Calculated properties

Within r²SCAN, quasi-harmonic to first order, monoclinic Bi2(SO4)3 [C2/c] is found to have an average linear CTE at room temperature (r2SCAN) of 13.8 ×10⁻⁶ K⁻¹, an average Grüneisen parameter at room temperature (r2SCAN) of 0.75, an α_V B_T (300 K, r²SCAN) of 1.43 MPa/K, a linear thermal expansion coefficient along the a axis at room temperature (r2SCAN) of 11.2 ×10⁻⁶ K⁻¹, a r2SCAN b-axis CTE at room temperature of 2.8 ×10⁻⁶ K⁻¹ and a c-axis CTE at room temperature (r2SCAN) of 26.4 ×10⁻⁶ K⁻¹.
monoclinic Fe5Pd7 [C2/m] was studied in r²SCAN, quasi-harmonic to first order, where its average linear CTE at room temperature (r2SCAN) equals 12.62 ×10⁻⁶ K⁻¹, its mean linear CTE (300–1000 K, r2SCAN) equals 13.2 ×10⁻⁶ K⁻¹, its average Grüneisen parameter at room temperature (r2SCAN) equals 2.26 and its α_V B_T (300 K, r²SCAN) equals 6.46 MPa/K.
Within r²SCAN, quasi-harmonic to first order, Sc2NiGa8 [P4/mmm] is found to have an average linear CTE at room temperature (r2SCAN) of 16.8 ×10⁻⁶ K⁻¹, a mean linear CTE (300–1000 K, r2SCAN) of 17.6 ×10⁻⁶ K⁻¹, an average Grüneisen parameter at room temperature (r2SCAN) of 1.86 and an α_V B_T (300 K, r²SCAN) of 4.51 MPa/K.
monoclinic ZrNi3Ge2 [C2/m] was studied in r²SCAN, quasi-harmonic to first order, where its average linear CTE at room temperature (r2SCAN) equals 10.4 ×10⁻⁶ K⁻¹, its mean linear CTE (300–1000 K, r2SCAN) equals 11.0 ×10⁻⁶ K⁻¹, its average Grüneisen parameter at room temperature (r2SCAN) equals 1.87 and its α_V B_T (300 K, r²SCAN) equals 5.27 MPa/K.
Within r²SCAN, quasi-harmonic to first order, orthorhombic Ca2Si is found to have an average linear CTE at room temperature (r2SCAN) of 14.5 ×10⁻⁶ K⁻¹, a mean linear CTE (300–1000 K, r2SCAN) of 15.2 ×10⁻⁶ K⁻¹, an average Grüneisen parameter at room temperature (r2SCAN) of 1.17 and an α_V B_T (300 K, r²SCAN) of 1.64 MPa/K.
Within r²SCAN, quasi-harmonic to first order, Pm2Ag [P4/mmm] is found to have an average linear CTE at room temperature (r2SCAN) of 11.27 ×10⁻⁶ K⁻¹, a mean linear CTE (300–1000 K, r2SCAN) of 11.5 ×10⁻⁶ K⁻¹, an average Grüneisen parameter at room temperature (r2SCAN) of 1.06 and an α_V B_T (300 K, r²SCAN) of 1.55 MPa/K.
Zn2SiO4-III was studied in r²SCAN+rVV10, quasi-harmonic to first order, where its average linear CTE at room temperature (r2SCAN) equals 2.1 ×10⁻⁶ K⁻¹, its mean linear CTE (300–1000 K, r2SCAN) equals 3.5 ×10⁻⁶ K⁻¹, its average Grüneisen parameter at room temperature (r2SCAN) equals 0.23 and its α_V B_T (300 K, r²SCAN) equals 0.53 MPa/K. When Zn2SiO4 (R-3) is measured, the linear thermal expansion coefficient is 3.18 10⁻⁶/K (298 to 1273 K). When Zn2SiO4 (willemite, R-3) is measured, the Grüneisen parameter is 0.52 (high-temperature limit, thermal expansion).
Within r²SCAN, quasi-harmonic to first order, hexagonal TiNb3B8 [P6/mmm] is found to have an average linear CTE at room temperature (r2SCAN) of 5.8 ×10⁻⁶ K⁻¹, a mean linear CTE (300–1000 K, r2SCAN) of 7.63 ×10⁻⁶ K⁻¹, an average Grüneisen parameter at room temperature (r2SCAN) of 1.64 and an α_V B_T (300 K, r²SCAN) of 4.81 MPa/K.